First-principles data

Compound & Space group & Case & Functional & Remark & Result & lab value \\
\hline
ordered W$_{0.5}$Mo$_{0.5}$S$_{0.5}$Te$_{1.5}$ & P3m1 & Ta incorporated on the Mo sublattice, 1 in 4 & GGA-PBE & - & calculated widest gap near the Fermi level 0.205 eV; calculated gap between filled and empty levels 0.000 eV & - \\
N5 Sc4 Y1 & R$\bar{3}$m & neutral H in an interstitial position, 30-atom cell, from the pure elements & MACE-MPA-0 (machine-learned potential) & - & defect formation energy 0.3 eV & - \\
stishovite (silicon(IV) oxide) & - & (001) surface, 8.1 Å film & r²SCAN & doubtful: it includes the strain energy of another functional's geometry & surface energy 2.8 J/m2 & SiO2 (phase not stated): mean surface energy = 0.287 J/m² (surface free energy in vacuo) \\
Ni1 Pt1 Si4 Ti2 & Pm & - & GGA-PBE & - & energy of formation -0.5 eV/atom & - \\